Computed values

r²SCAN+rVV10 predicts that Ti2HfMoSe8 (space group Cm) has a density of states within about 0.4 eV of the Fermi level of 0.424 states/eV per atom.
r²SCAN gives Rh₃CrCa₂ (space group R-3m, no. 166) a density of states within about 0.4 eV of the Fermi level of 0.634 states/eV per atom and a largest spin moment on one atom of 2.953 μB.
GGA-PBEsol predicts that Y2SbTe (space group R-3m) has a density of states within about 0.4 eV of the Fermi level of 0.392 states/eV per atom.
HSEsol predicts that Ga₂Pd₉Ta (space group I4/mmm, no. 139) (I4/mmm ordering, 56% unlike pairs) has a density of states within about 0.4 eV of the Fermi level of 0.260 states/eV per atom.
sX-LDA gives SrMg2Ir4Si4 (space group I-42m) (-3% uniaxial strain along [100]) a density of states within about 0.4 eV of the Fermi level of 0.309 states/eV per atom.
GGA-PBEsol predicts that Au₁₂Mn₃Sc (space group P4/mmm, no. 123) (lattice parameters set to ScMn₃Pd₁₂ values) has a density of states within about 0.4 eV of the Fermi level of 0.739 states/eV per atom, a spin polarisation near the Fermi level of -51.18 % and a largest spin moment on one atom of 3.844 μB.
HSE12 gives Cd₄La₄SiGe₃ (space group C2, no. 5) a density of states within about 0.4 eV of the Fermi level of 0.345 states/eV per atom.
GFN1-xTB (tight binding) predicts that MoW₂ZrSe₃S₅ (space group Pm, no. 6) (-0.5% uniaxial deformation along [100]) (remark: doubtful: it relaxed to a cell whose proportions differ from the given one's by over 8%) has a density of states within about 0.4 eV of the Fermi level of 0.287 states/eV per atom, an energy relative to the unstrained cell of 0.198 meV/atom and a uniaxial stress, positive in tension of -0.580 GPa.
LDA gives Ga₂Cu₂ZrHf (space group P-6m2, no. 187) (+1% uniaxial deformation along [0001]) a density of states within about 0.4 eV of the Fermi level of 0.662 states/eV per atom, an energy relative to the unstrained cell of 0.287 meV/atom and a uniaxial stress, positive in tension of 0.956 GPa.
AM05 gives ZnAg₂FeO₄ (space group P2/m, no. 10) (ferromagnetic alignment) a density of states within about 0.4 eV of the Fermi level of 0.411 states/eV per atom, a spin polarisation near the Fermi level of -79.95 % and a largest spin moment on one atom of 1.652 μB.
HISS gives Ta₃Hf₂Cr₃C₈ (space group P2/m, no. 10) (+3% uniaxial deformation along [001]) a density of states within about 0.4 eV of the Fermi level of 0.149 states/eV per atom, a spin polarisation near the Fermi level of 32.99 % and a largest spin moment on one atom of 2.576 μB.
vdW-DF2 gives PtLa₂ (space group Pnma, no. 62) a density of states within about 0.4 eV of the Fermi level of 1.052 states/eV per atom.
GGA-PBEsol predicts that Y2Zn17 (space group R-3m) (-1.2% biaxial strain in the (0001) plane) has a density of states within about 0.4 eV of the Fermi level of 0.233 states/eV per atom, an energy relative to the unstrained cell of 3.846 meV/atom and a mean in-plane stress, positive in tension of -2.831 GPa.
GGA-PBEsol predicts that Cu₁₀Ag₄PtNi (space group Pm, no. 6) (-3% uniaxial deformation along [001]) has a density of states within about 0.4 eV of the Fermi level of 0.399 states/eV per atom, an energy relative to the unstrained cell of 7.155 meV/atom and a uniaxial stress, positive in tension of -5.918 GPa.
r²SCAN+D3(BJ) gives W₃TaSe₈ (space group Imm2, no. 44) a density of states within about 0.4 eV of the Fermi level of 0.254 states/eV per atom.
optB88-vdW gives ReMoW₂Se₈ (space group Imm2, no. 44) ((010) plane strained biaxially by +3%) a density of states within about 0.4 eV of the Fermi level of 0.299 states/eV per atom.
HSE predicts that GaPdSc (space group Pnma, no. 62) has a density of states within about 0.4 eV of the Fermi level of 0.359 states/eV per atom.
GGA-PBEsol gives NbTi₃C₃ (space group Cmcm, no. 63) a density of states within about 0.4 eV of the Fermi level of 0.380 states/eV per atom, a shear modulus (Hill average) of 141.9 GPa, a Young's modulus (Hill average) of 353.7 GPa, a Poisson's ratio (Hill average) of 0.246, a longitudinal speed of sound in a polycrystal of 8.622 km/s and a transverse speed of sound in a polycrystal of 5.003 km/s.
SG4 gives SnHf₃Se₇Te (space group P3m1, no. 156) ((0001) plane strained biaxially by +1.6%) (remark: doubtful: the average over energy may be far from the value at the Fermi level itself, and can even change the other way) a density of states within about 0.4 eV of the Fermi level of 0.163 states/eV per atom.
GGA-PBEsol gives NiPtCo₅Fe₅ (space group Imm2, no. 44) a density of states within about 0.4 eV of the Fermi level of 0.868 states/eV per atom, a spin polarisation near the Fermi level of -58.86 % and a largest spin moment on one atom of 2.879 μB.
r²SCAN+D3(BJ) predicts that W₃VSe₈ (space group Pmm2, no. 25) ((010) plane strained biaxially by -1.5%) has a density of states within about 0.4 eV of the Fermi level of 0.281 states/eV per atom, an energy relative to the unstrained cell of 6.821 meV/atom and a mean in-plane stress, positive in tension of -3.679 GPa.
r²SCAN predicts that Mg2GdLi (space group I4/mmm) has a density of states within about 0.4 eV of the Fermi level of 0.571 states/eV per atom, a shear modulus (Hill average) of 11.91 GPa, a Young's modulus (Hill average) of 31.67 GPa, a highest zone-centre vibration of the computed cell of 273.8 cm⁻¹, a largest spin moment on one atom of 7.714 μB and a Poisson's ratio (Hill average) of 0.330.
r²SCAN gives Co₆W₇ (space group R-3m, no. 166) ((10-10) plane strained biaxially by +2.4%) a density of states within about 0.4 eV of the Fermi level of 0.851 states/eV per atom, an energy relative to the unstrained cell of 22.82 meV/atom and a mean in-plane stress, positive in tension of 11.82 GPa.
GGA-PBEsol predicts that SnCdAs₂ (space group Ama2, no. 40) ((001) plane strained biaxially by -0.75%) has a density of states within about 0.4 eV of the Fermi level of 0.133 states/eV per atom, an energy relative to the unstrained cell of 0.663 meV/atom and a mean in-plane stress, positive in tension of -0.460 GPa.
rSCAN predicts that Zr₆GeSb₂ (space group P-62m, no. 189) (P-62m ordering, 42% unlike pairs) has a density of states within about 0.4 eV of the Fermi level of 0.553 states/eV per atom.
HSE gives Cd₅FeZr₆ (space group Immm, no. 71) a density of states within about 0.4 eV of the Fermi level of 0.415 states/eV per atom.
GGA-PBEsol predicts that NiAu₆V (space group P4/mmm, no. 123) has a density of states within about 0.4 eV of the Fermi level of 0.984 states/eV per atom and a largest spin moment on one atom of 2.288 μB.
GGA-PBEsol predicts that Sc₈Ge₄S (space group R-3m, no. 166) (at 5 GPa) (remark: doubtful: the average over energy may be far from the value at the Fermi level itself, and can even change the other way) has a density of states within about 0.4 eV of the Fermi level of 0.858 states/eV per atom.
EV93 predicts that La₆GeTe₃S₂ (space group C2/m, no. 12) (uniaxial ε_[010] = +2.4%, ε_⊥ = 0) has a density of states within about 0.4 eV of the Fermi level of 0.528 states/eV per atom.
rev-vdW-DF2 gives VSeS (space group R-3m, no. 166) a density of states within about 0.4 eV of the Fermi level of 0.649 states/eV per atom, a spin polarisation near the Fermi level of 2.70 % and a largest spin moment on one atom of 0.467 μB.
PBEsol+SOC gives CuMoO4-III (space group P-1) (remark: not the ground state; doubtful) a density of states within about 0.4 eV of the Fermi level of 0.355 states/eV per atom and a largest spin moment on one atom of 0.001 μB.
r²SCAN gives CoTiSi (space group Pnma, no. 62) (-2.4% biaxial strain parallel to (001), zero out-of-plane strain) a density of states within about 0.4 eV of the Fermi level of 0.695 states/eV per atom and a mean in-plane stress, positive in tension of -11.75 GPa.